r2SCAN+SOC predicts that tetragonal Ca$_{2}$MgPbGe$_{2}$ in I-4 (remark: doubtful: it includes the strain energy of another functional's geometry) has an energy relative to the P-4m2 order with 100% unlike pairs of 56.67 meV/atom.